First-principles data

| crystal | symmetry | case | theory | remark | r2SCAN energy of H2O fragments coadsorbed on neighboring sites [eV] |
|---|---|---|---|---|---|
| Fe3Co4Ni16B6 | F-43m | (111) surface | r2SCAN | on the Ni side of (111), O next to Fe, H to Co, Fe and Ni | -0.31 |
| Mn5O8 | R-3m | (0001) surface | r2SCAN | on (0001), O next to Mn, H to O | 0.05 |